Si₀.₅Ge₀.₅(100)(2×1) at 1 ML H coverage (one H on each dimer atom), reaction MoO2Cl2 → MoO2Cl* + Cl* (opening one of the surface's Si-Ge bonds), A = 1.22 nm² per cell
functional: rev-vdW-DF2//r²SCAN+rVV10
remark: not checked against measurements; one random arrangement of the alloy
ΔE_rxn (separated reactants → adsorbed products): -0.14 eV

Ru(EtCp)(NC4H4)-exposed amorphous SiO₂ (4.1 OH·nm⁻²) carrying O-Ru(EtCp)* from reaction with O-H*, with pyrrole released, reaction Ru(EtCp)* + H2 → RuH(EtCp)* + H* (with that H on an atom that held the fragment), A = 1.45 nm² per cell
functional: rev-vdW-DF2//r²SCAN+rVV10
remark: not checked against measurements; one patch of a glass that a learned potential made; the precursor's own reaction is doubtful; the slab has a lower form
ΔE_rxn (separated reactants → adsorbed products): 0.53 eV

bare W(110) surface, tetrakis(dimethylamido)hafnium adsorbed on a full inhibitor layer of (dimethylamino)dimethyl(3,3,3-trifluoropropyl)silane (bound by SiMe2(C2H4CF3)(NMe2) → SiC6H13NF3* + CH3*; 1.3 per nm²), A = 1.48 nm² per cell
functional: transition-state theory on rev-vdW-DF2//r²SCAN+rVV10
remark: not checked against measurements; the inhibitors move aside, over an unknown barrier; with estimated vibrations
Arrhenius desorption activation energy of the intact molecule at 250 °C: 0.85 eV
log10 of the rate coefficient for molecular desorption in s⁻¹ at 150 °C: 9.0
log10 of the rate coefficient for molecular desorption in s⁻¹ at 250 °C: 10.9
log10 of the rate coefficient for molecular desorption in s⁻¹ at 350 °C: 12.2

TiN(111), with a full layer of O in the places of the next N, and H on one O in three, reaction O-H* + WCl5 → O-WCl4* + HCl, 0.93 nm² cell
functional: rev-vdW-DF2//r²SCAN+rVV10
remark: r2SCAN+rVV10 missed its lab check on barriers; a lower path may exist; crowded by its periodic images; includes a surface proton's move; other bonds change too; the adsorbed molecule is an ion
reaction barrier from the adsorbed state: 1.16 eV